DFT results

[HSE03] Au₆Bi₂Ge [P3̄m1], (0001) face, 17.4 Å film: work function Φ = 4.62 eV
[r²SCAN] intermetallic HfZr₄Zn [P4/mmm], (110) face, 8.9 Å film: work function Φ = 3.96 eV
[SOGGA] CoPtPdNi [I-4m2], (100) surface, 3.8 Å film: work function Φ = 5.07 eV
[r2SCAN+D3(BJ)-ATM] YCuSi [P63/mmc], (11-20) surface, 8.2 Å film: work function Φ = 3.67 eV
[r2SCAN+SOC] Sc2HfGe2 [P4/mbm], (100) surface, 10.7 Å film: work function Φ = 3.59 eV
[r²SCAN] intermetallic Mg₆AuGa, (100)-oriented film, about 7 Å thick ({110} on the underlying tetragonal axes), with Al for the outermost Mg: work function Φ = 4.35 eV
[GGA-PBEsol] intermetallic Ag₃Cu [P4/nmm], (101) face, 8.4 Å film: work function Φ = 4.44 eV
[GGA-PBEsol] Y2CuSe [Cmcm], (100) surface, 3.9 Å film: work function Φ = 2.90 eV
[HSE] intermetallic Rh₃Sn₄ [R3̄m], (112̄0) face, 10.2 Å film: work function Φ = 4.41 eV
[GGA-PBEsol] intermetallic MnNi₃ [R3̄m], (0001) face, 10.1 Å film: work function Φ = 5.02 eV
[vdW-DF-cx] La5RuSe4 [I4/m], (110) surface, 13.4 Å film: work function Φ = 2.89 eV
[GGA-PBEsol] AsCuSe [Pnma], (100) face, 5.8 Å film: work function Φ = 4.39 eV
[HSE03] sodium oxide NaO₃ [Imm2], (010) face, 10.8 Å film: work function Φ = 5.73 eV
[HSE] intermetallic Ca₂Pt₂Cd, (010)-oriented film, about 9 Å thick, with Pd for the outermost Pt (remark: doubtful): work function Φ = 3.16 eV
[LDA] strontium magnesium tin silicide SrMg₂SnSi [I4mm], (100) face, 9.2 Å film: work function Φ = 3.00 eV
[r²SCAN] gold indium tin antimonide Au₄InSnSb₂ [I4/mmm], (100) face, 11.3 Å film: work function Φ = 4.53 eV
[HISS] nickel hafnium germanide Ni₂HfGe₂ [I4/mmm], (100) face, 5.7 Å film: work function Φ = 4.66 eV
[GGA-PBEsol] barium lanthanum oxide BaLa₂O₂ [I4/mmm], (100) face, 8.3 Å film: work function Φ = 2.38 eV
[GGA-PBEsol] tantalum niobium nitride TaNbN [P3̄m1], (101̄0) face, 10.7 Å film: work function Φ = 3.82 eV
[LDA] nickel rhodium fluoride NiRhF₆ [R3̄], (101̄0) face, 5.7 Å film: work function Φ = 8.09 eV
[r²SCAN] Mn2AlSi [I4/mmm], (100) surface, 5.6 Å film: work function Φ = 4.35 eV
[HSE] Nb2Fe [I4/mcm], (100) surface, 12.0 Å film: work function Φ = 3.06 eV
[r²SCAN] intermetallic BaYIn₂ [P4/mmm], (110) face, 11.0 Å film: work function Φ = 3.05 eV
[r²SCAN] intermetallic CoCuAl [P2₁/m], (100) face, 7.7 Å film (remark: doubtful: the cells may be in different spin or electronic states, so their differences needn't come from the stated change): work function Φ = 4.49 eV
[HISS] RuCo2GeSi2 [P4mm], (110) surface, 6.1 Å film (remark: doubtful): work function Φ = 4.64 eV
[HSE] intermetallic NbMo [Fd3̄m], (311) face, 7.7 Å film: work function Φ = 3.87 eV
[HSE] intermetallic Y₄Pd₂Ag [R3̄m], (101̄1) face, 12.6 Å film: work function Φ = 2.91 eV
[HSE] niobium telluride Nb₅Te [Cmmm], (010) face, 20.6 Å film: work function Φ = 4.97 eV
[vdW-DF-C09] calcium manganese germanide CaMn₄Ge₆ [I4̄2m], (001) face, 13.1 Å film: work function Φ = 4.93 eV
[GGA-PBEsol] manganese telluride MnTe₂ [Pa3̄], (001) face, 12.6 Å film: work function Φ = 4.49 eV
[r²SCAN] hafnium rhodium germanide HfRhGe [P6̄2m], (101̄0) face, 11.3 Å film: work function Φ = 3.98 eV
[GGA-PBEsol] intermetallic MgSc₂Au₄In [R3̄m], (112̄0) face, 7.0 Å film: work function Φ = 4.06 eV